Computed values

| crystal | symmetry | method | result |
|---|---|---|---|
| KBa2TeO6 | P21/c | HSE06 | theoretical direct gap E_g^dir 0.76 eV |
| C14 CeOs2 | - | r2SCAN | real dielectric function ε_1(633 nm) 0.29; imaginary part of the dielectric function at 633 nm 34 |
| Ba4Au3 | C2/m | r2SCAN | imaginary dielectric function ε_2 (interband only) at 0.5 eV 40; imaginary dielectric function ε_2 (interband only) at 0.75 eV 32; imaginary dielectric function ε_2 (interband only) at 1 eV 26; imaginary dielectric function ε_2 (interband only) at 1.25 eV 25; imaginary dielectric function ε_2 (interband only) at 1.5 eV 16; imaginary dielectric function ε_2 (interband only) at 2 eV 6.6 |
| C5H9ErN2O8 | C2221 | r2SCAN+rVV10 | 2p orbital population per C atom (occupied states) 2.0; centre of gravity of the occupied C 2p states with respect to the top of the valence band -5.55 eV; 2p orbital population per O atom (occupied states) 4.7; centre of gravity of the occupied O 2p states with respect to the top of the valence band -2.63 eV |